First-principles data

## aqueous-phase scission of the silicon–germanium bond in SiH(GeH$_3$)(OH)-GeH$_3$ (a molecular model for SiGe) by the OH⁻ ion, associative attack at 1 molar etchant, with 3 more water molecules included explicitly
ωB97M-V/SMD//B3LYP-D4 results
remark: this method missed its lab check; ωB97M-V's barriers for Ge and SiGe are far above those from measured etch rates
gas-phase electronic energy term in the Gibbs free energy barrier ΔG‡ at 25 °C: 33.7 kJ mol⁻¹
continuum solvation contribution to the Gibbs energy of activation at 25 °C: 9.8 kJ mol⁻¹
ZPE correction to the activation free energy at 25 °C: -0.3 kJ mol⁻¹
finite-temperature enthalpy correction to the Gibbs free energy barrier (without ZPVE) at 25 °C: -4.6 kJ mol⁻¹
entropic component of the activation free energy (−TΔS, 25 °C): 13.2 kJ mol⁻¹

## aqueous cleavage of the Si-Si bond of Si(OSiH3)2(SiH3)-SiH3 (a cluster model of silicon under its native oxide) by water, microsolvated by 3 additional waters, in pure water, direct adduct-free channel
ωB97M-V/SMD//B3LYP-D4 results
remark: this method missed its lab check
gas-phase electronic energy term in the Gibbs free energy barrier ΔG‡ at 25 °C: 128.1 kJ mol⁻¹
continuum solvation contribution to the Gibbs energy of activation at 25 °C: -83.9 kJ mol⁻¹
ZPE correction to the activation free energy at 25 °C: -3.4 kJ mol⁻¹
finite-temperature enthalpy correction to the Gibbs free energy barrier (without ZPVE) at 25 °C: -1.9 kJ mol⁻¹
entropic component of the activation free energy (−TΔS, 25 °C): 50.9 kJ mol⁻¹

## peracetic acid (PAA) oxidation of the Si–Si bond of the Si model cluster Si(SiH$_3$)$_3$–SiH$_3$ in aqueous solution, extra explicit H2O: 3, etchant: 1 mol/L, mechanism: one-step oxidation
ωB97M-V/SMD//B3LYP-D4 results
remark: this method missed its lab check
gas-phase electronic energy term in the Gibbs free energy barrier ΔG‡ at 25 °C: 93.2 kJ mol⁻¹
continuum solvation contribution to the Gibbs energy of activation at 25 °C: -41.6 kJ mol⁻¹
ZPE correction to the activation free energy at 25 °C: 1.9 kJ mol⁻¹
finite-temperature enthalpy correction to the Gibbs free energy barrier (without ZPVE) at 25 °C: 0.0 kJ mol⁻¹
entropic component of the activation free energy (−TΔS, 25 °C): 54.5 kJ mol⁻¹

## aqueous cleavage of the Si-N bond of SiCl(OH)2-NHSiH3 (a cluster model of nitride with leftover Cl) by F⁻, associative attack at 1 molar etchant, with 3 more water molecules included explicitly
ωB97M-V/SMD//B3LYP-D4 results
remark: this method missed its lab check; a lower path may exist; ωB97M-V's Si-N barriers are far below those from measured etch rates
gas-phase electronic energy term in the Gibbs free energy barrier ΔG‡ at 25 °C: 178.5 kJ mol⁻¹
continuum solvation contribution to the Gibbs energy of activation at 25 °C: -73.5 kJ mol⁻¹
ZPE correction to the activation free energy at 25 °C: -14.2 kJ mol⁻¹
finite-temperature enthalpy correction to the Gibbs free energy barrier (without ZPVE) at 25 °C: -0.3 kJ mol⁻¹
entropic component of the activation free energy (−TΔS, 25 °C): -2.5 kJ mol⁻¹

## Si–O bond-breaking reaction of the SiO$_2$ model cluster Si(OSiH$_3$)$_3$-OH with HF and H$_3$PO$_4$ in water, 1 M pre-complexed etchant, +3 explicit H2O, associative route
ωB97M-V/SMD//B3LYP-D4 results
remark: this method missed its lab check
gas-phase electronic energy term in the Gibbs free energy barrier ΔG‡ at 25 °C: -41.9 kJ mol⁻¹
continuum solvation contribution to the Gibbs energy of activation at 25 °C: 25.1 kJ mol⁻¹
ZPE correction to the activation free energy at 25 °C: 9.5 kJ mol⁻¹
finite-temperature enthalpy correction to the Gibbs free energy barrier (without ZPVE) at 25 °C: -3.0 kJ mol⁻¹
entropic component of the activation free energy (−TΔS, 25 °C): 64.8 kJ mol⁻¹

## NH$_2$O⁻-induced Si–C bond scission in SiF$_3$–CH$_3$ (low-k OSG cluster model) in aqueous solution, associative attack at 1 molar etchant, with 3 more water molecules included explicitly
ωB97M-V/SMD//B3LYP-D4 results
remark: this method missed its lab check
gas-phase electronic energy term in the Gibbs free energy barrier ΔG‡ at 25 °C: 233.6 kJ mol⁻¹
continuum solvation contribution to the Gibbs energy of activation at 25 °C: -112.4 kJ mol⁻¹
ZPE correction to the activation free energy at 25 °C: -7.1 kJ mol⁻¹
finite-temperature enthalpy correction to the Gibbs free energy barrier (without ZPVE) at 25 °C: -5.1 kJ mol⁻¹
entropic component of the activation free energy (−TΔS, 25 °C): 14.8 kJ mol⁻¹

## aqueous-phase attack of the HF$_2$⁻ ion that cleaves the Si–N bond of Si(NH$_2$)$_3$-N(SiH$_3$)$_2$ (a cluster representing silicon nitride), associative attack at 1 molar etchant, with 3 more water molecules included explicitly
ωB97M-V/SMD//B3LYP-D4 results
remark: this method missed its lab check; probably overstates the barrier, as another protonated group would leave first; ωB97M-V's Si-N barriers are far below those from measured etch rates
gas-phase electronic energy term in the Gibbs free energy barrier ΔG‡ at 25 °C: 61.0 kJ mol⁻¹
continuum solvation contribution to the Gibbs energy of activation at 25 °C: 37.8 kJ mol⁻¹
ZPE correction to the activation free energy at 25 °C: -10.3 kJ mol⁻¹
finite-temperature enthalpy correction to the Gibbs free energy barrier (without ZPVE) at 25 °C: 0.7 kJ mol⁻¹
entropic component of the activation free energy (−TΔS, 25 °C): -2.7 kJ mol⁻¹

## neutral aqueous hydrolysis of B(OH)$_2$–NHSiH$_3$ (a cluster mimicking SiBN) at the B–N bond, +3 explicit H2O, pure H2O, associative
ωB97M-V/SMD//B3LYP-D4 results
remark: this method missed its lab check
gas-phase electronic energy term in the Gibbs free energy barrier ΔG‡ at 25 °C: 28.2 kJ mol⁻¹
continuum solvation contribution to the Gibbs energy of activation at 25 °C: 10.4 kJ mol⁻¹
ZPE correction to the activation free energy at 25 °C: -2.7 kJ mol⁻¹
finite-temperature enthalpy correction to the Gibbs free energy barrier (without ZPVE) at 25 °C: -6.3 kJ mol⁻¹
entropic component of the activation free energy (−TΔS, 25 °C): 56.1 kJ mol⁻¹